Calculated properties

low quartz (SiO2), substitutional As impurity at the Si site neighboring a substitutional Hf impurity at the Si site (As_Si–Hf_Si)
functional: r2SCAN meta-GGA
binding energy ((As_Si–Hf_Si)⁺ from As_Si⁺ + Hf_Si⁰, positive = bound): 0.21 eV

YScAu6(010) surface [#25], top layer YAu, then 2 Au and, on the other side, top layer 2 Au, then ScAu
functional: r2SCAN meta-GGA
average surface energy of the two slab faces: 1.20 J/m2
directionally averaged mean tensile surface stress f: 1.1 N/m

NiAs-type magnesium telluride [P6$_3$/mmc, #194], Sm dopant on a Mg site, in the growth regime where the defect forms most readily
functional: r2SCAN+rVV10 with HSE06 band edges
formation energy (E_F = E_g/2): -0.26 eV

orthorhombic Ru2Si3, substitutional P impurity at the Si site (P_Si), site 8d at 0.07 0.21 0.94
functional: HSE06 hybrid DFT
remark: further charges may be stable
donor level (+/0) above E_v: 1.09 eV
donor level (+/0) below E_c: 0.00 eV